Calculated properties

Crystal  Symmetry  Case  Method  Remark  Result
VNi2Ga  Fm-3m  -  HSE06 hybrid DFT  doubtful: it includes the strain energy of another functional's geometry  ΔE_f -0.3 eV atom⁻¹
pyrite-type PbO2(001) surface  -  8.1 Å thick film  DFT (PBEsol)  -  computed minimum vertical band gap 0.366 eV
InGa3PAs3  P1  (010) surface, 6.0 Å film  optPBE-vdW  -  computed minimum vertical band gap 0.692 eV
V6RhSi  Pm-3  Sn substituting for Si, 1 in 4  SevenNet-0 (machine-learned potential)  -  substitution energy E_sub 1.3 eV
MgZrIrAl  F-43m, No. 216  -  SOGGA11-X  -  computed largest energy gap near the Fermi level 2.855 eV; computed E_LUMO − E_HOMO 2.855 eV
Sn5Ge2Si5  P1, No. 1  -  r2SCAN meta-GGA  -  a 4.210 Å; b-axis length 7.314 Å; unit cell dimension c 11.10 Å
Ba2AuO2I  R-3m, No. 166  -  HSE06 hybrid DFT  doubtful  harmonic mean of the directional hole effective masses 3.988 mₑ
ordered CdSe0.625Te0.375  P3m1, No. 156  neutral vacancy on the selenium sublattice (site 3 of 5), 48-atom cell, chemical potentials of the pure elements  MACE-MPA-0+D3(BJ) (machine-learned potential)  -  formation enthalpy 2.7 eV
Mn5Si3-type Zr5Si3  P6_3/mcm, No. 193  -  MS-B86bl  -  density of states N(E) averaged over approximately E_F ± 0.4 eV 0.505 states/eV per atom
HfZrCN  I-4m2, No. 119  phosphorus substitutional on carbon, on 1 of 8 sublattice sites  r2SCAN meta-GGA  -  substitution energy E_sub 1.5 eV
BaCu2Si  R-3m, No. 166  neutral vacancy on the copper sublattice, 32-atom host supercell  r2SCAN meta-GGA  -  average outward displacement of the defect's nearest neighbors -0.004 Å; maximum atomic displacement in the host lattice 0.219 Å
USb(110) surface  Pm-3m, No. 221  7.8 Å thick film  r2SCAN meta-GGA  -  specific surface energy 0.7 J m-2